Calculations on a Ga atom (bonded to 4 O; 2.86 Å from the defect) at interstitial H (charge +1; as a hydroxyl; nearest metals Ga at 2.4 Å, In at 2.6 Å, Ga at 2.8 Å, Ga at 2.9 Å and Zn at 3.0 Å) in non-crystalline InGaZnO4 with LAK on r²SCAN geometries (remark: such values missed their lab check; a learned potential made the glass; includes a lasting rearrangement of the glass) yield a C_Q(⁷¹Ga) of 24.5 MHz. Calculations on the etch step (*O)2SiF2 + HCl(g) + H2O(g) → (*O)SiClF2 + *OH + H2O(g) (HCl breaking the Si-O back bond, with H2O as the proton's relay; once the site has reacted with 1 HF) on amorphous SiO2 with a surface OH concentration of 4.1 × 10¹⁴ cm⁻² (starting geometry around one Si atom: Si-F bonds of 1.57 and 1.58 Å, Si-O bonds of 1.59 and 1.61 Å, in a cell of 1.45 nm²) with HSE06-D3(BJ)//r²SCAN+rVV10 (remark: not checked against measurements; one patch of a glass that a learned potential made; one site of one small amorphous model; the surface is metastable, as it has a lower form) yield an initial-state coadsorption energy E_coads for both molecules (negative values indicate binding) of -1.19 eV, an overall reaction energy, separated reactants to separated products of -0.03 eV, a reaction energy from the separated reactants to the separated products, at the best site found of -0.11 eV, a reaction energy with products still adsorbed, relative to the separated reactants of -0.50 eV and an energy change on desorption of the gaseous product of 0.47 eV.